| formula | symmetry | method | net magnetization [T] | Fermi-level spin polarization [%] |
|---|---|---|---|---|
| orthorhombic TiMn₂B₄ | No. 71 | r²SCAN | 0.90 | -2 |
| trigonal KNaIrBr₆ | No. 149 | r²SCAN+rVV10 | 0.041 | -99 |